{"formula": "orthorhombic MgZr4N5", "sg": "Immm", "xc": "PET-MAD-S 1.6 (machine-learned potential)", "heat of formation [eV atom⁻¹]": -1.86}
{"formula": "cubic V6CoPd", "sg": "Pm-3", "xc": "RPA@r2SCAN", "heat of formation [eV atom⁻¹]": -0.18}
{"formula": "Ru6Al5Sn", "sg": "Cmmm", "xc": "GGA-PBEsol", "heat of formation [eV atom⁻¹]": -0.54}
{"formula": "monoclinic CuBS2", "sg": "P21", "xc": "HSE06 hybrid DFT", "heat of formation [eV atom⁻¹]": -0.37}
{"formula": "rhombohedral Pb6SnSTe6", "sg": "R3m", "xc": "PET-OMAD-S (machine-learned potential)", "heat of formation [eV atom⁻¹]": -0.38}
{"formula": "cubic NaBa2O6Br", "sg": "Fm-3m", "xc": "MACE-MPA-0 (machine-learned potential)", "heat of formation [eV atom⁻¹]": -1.49}
{"formula": "rhombohedral Cd4Be3S6Se", "sg": "R3m", "xc": "MS1", "remark": "doubtful: it includes the strain energy of another functional's geometry", "heat of formation [eV atom⁻¹]": -0.71}
{"formula": "Ni2MoS2Se4", "sg": "P3m1", "xc": "rVV10", "heat of formation [eV atom⁻¹]": -0.33}
{"formula": "monoclinic NbPtS2Se2", "sg": "Pm", "xc": "vdW-DF-cx", "remark": "doubtful: it includes the strain energy of another functional's geometry", "heat of formation [eV atom⁻¹]": -0.65}
{"formula": "tetragonal Mg3Pd4Al", "sg": "I4/mmm", "xc": "BLYP", "remark": "doubtful: it includes the strain energy of another functional's geometry", "heat of formation [eV atom⁻¹]": -0.83}
{"formula": "orthorhombic Ta5Ga6", "sg": "Cmmm", "xc": "PET-MAD-S 1.6 (machine-learned potential)", "heat of formation [eV atom⁻¹]": -0.17}
{"formula": "orthorhombic InSbTe2", "sg": "Imma", "xc": "GGA-PBEsol", "heat of formation [eV atom⁻¹]": -0.16}
{"formula": "monoclinic MgMn3SeSTe2", "sg": "Cm", "xc": "HSE06 hybrid DFT", "heat of formation [eV atom⁻¹]": -0.98}
{"formula": "orthorhombic Ta4FeCu3", "sg": "Pmmm", "xc": "GGA-PBEsol", "heat of formation [eV atom⁻¹]": 0.12}
{"formula": "monoclinic Sr2Cu6Sn", "sg": "C2/m", "xc": "HSE06 hybrid DFT", "heat of formation [eV atom⁻¹]": -0.10}
{"formula": "monoclinic La4AsP2Se", "sg": "P2/m", "xc": "GGA-PBEsol", "heat of formation [eV atom⁻¹]": -1.73}
{"formula": "Mo2P", "sg": "I4/mcm", "xc": "PET-OMAD-S (machine-learned potential)", "heat of formation [eV atom⁻¹]": -0.46}
{"formula": "BiAs7O12", "sg": "P1", "xc": "optPBE-vdW", "remark": "doubtful: it includes the strain energy of another functional's geometry", "heat of formation [eV atom⁻¹]": -1.29}
{"formula": "orthorhombic TiNiPb", "sg": "Cmcm", "xc": "r2SCAN meta-GGA", "remark": "doubtful: it includes the strain energy of another functional's geometry", "heat of formation [eV atom⁻¹]": -0.10}
{"formula": "KTlRuF6", "sg": "F-43m", "xc": "DFT-LDA", "remark": "doubtful: it includes the strain energy of another functional's geometry", "heat of formation [eV atom⁻¹]": -2.32}
{"formula": "trigonal V5TaSiC3", "sg": "P3m1", "xc": "DFT-LDA", "heat of formation [eV atom⁻¹]": -0.26}
{"formula": "tetragonal Ti5In4Ga", "sg": "P4/mmm", "xc": "r2SCAN meta-GGA", "heat of formation [eV atom⁻¹]": -0.31}
{"formula": "rhombohedral Na3Ag3Sb2", "sg": "R-3m", "xc": "r2SCAN meta-GGA", "heat of formation [eV atom⁻¹]": -0.34}
{"formula": "rhombohedral As4Te3", "sg": "R-3m", "xc": "r2SCAN+D4", "remark": "doubtful: it includes the strain energy of another functional's geometry", "heat of formation [eV atom⁻¹]": 0.05}